Computed values

Calculations on MnReS4 (space group P-1) (-2.25% uniaxial strain along [001]) with PBE+D3(BJ) yield a ΔE vs. the undeformed cell of 6.143 meV atom⁻¹ and an axial stress under uniaxial loading (tensile positive) of -5.049 GPa.
Calculations on NaBiTi2O6 (sodium bismuth titanate) (space group R3) (-0.8% uniaxial strain along [0001]) with DFT-PBEsol yield a ΔE vs. the undeformed cell of 0.385 meV atom⁻¹ and an axial stress under uniaxial loading (tensile positive) of -1.279 GPa.
With PET-MAD-S 1.6 (machine-learned potential), we obtain for La2VMoN4 (space group P-6m2) (+3% biaxial strain in the (0001) plane) a ΔE vs. the undeformed cell of 20.28 meV atom⁻¹ and an average in-plane stress (σxx + σyy)/2 (tensile > 0) of 8.168 GPa.
Calculations on ε-molybdenum trioxide (-0.5% uniaxial strain along [010]) with rev-vdW-DF2 yield a ΔE vs. the undeformed cell of 0.232 meV atom⁻¹ and an axial stress under uniaxial loading (tensile positive) of -1.116 GPa.
Calculations on CaSrTi2O6 (space group Pmm2) (+2.25% uniaxial strain along [100]) with PBE+U yield a ΔE vs. the undeformed cell of 4.046 meV atom⁻¹ and an axial stress under uniaxial loading (tensile positive) of 4.702 GPa.
With rigid-ion Morse (force field), we obtain for SnSi3O8 (space group Cmmm) (+2% biaxial strain in the (001) plane) a ΔE vs. the undeformed cell of 9.731 meV atom⁻¹ and an average in-plane stress (σxx + σyy)/2 (tensile > 0) of 8.029 GPa.
With MACE-MPA-0 (machine-learned potential), we obtain for an isolated sheet of FeSe (iron selenide) (+0.5% biaxial strain in its plane) a ΔE vs. the undeformed cell of 0.295 meV atom⁻¹ and an average in-plane stress (tensile positive) of 0.288 N/m.
Calculations on InGaSb2 (space group P3m1) (+1% biaxial strain in the (0001) plane) with DFT-PBEsol yield a ΔE vs. the undeformed cell of 1.485 meV atom⁻¹ and an average in-plane stress (σxx + σyy)/2 (tensile > 0) of 0.968 GPa.
Calculations on Mn6GaAl (space group Cmmm) (+2.4% biaxial strain in the (001) plane) with PET-OMat-S (machine-learned potential) yield a ΔE vs. the undeformed cell of 9.746 meV atom⁻¹ and an average in-plane stress (σxx + σyy)/2 (tensile > 0) of 5.271 GPa.
Calculations on Cu2InGaO4 (space group C2/m) (-1% uniaxial strain along [001]) with DFT-PBEsol yield a ΔE vs. the undeformed cell of 0.702 meV atom⁻¹ and an axial stress under uniaxial loading (tensile positive) of -1.724 GPa.
Calculations on MgSnSi2O7 (space group C2) (+1.12% shear strain between [001] and [010]) with rigid-ion Morse (force field) yield a ΔE vs. the undeformed cell of 0.339 meV atom⁻¹ and a σ_shear of 0.976 GPa.
With DFT-PBEsol, we obtain for cubic strontium titanate (-1% biaxial strain in the (111) plane) a ΔE vs. the undeformed cell of 3.032 meV atom⁻¹ and an average in-plane stress (σxx + σyy)/2 (tensile > 0) of -3.856 GPa.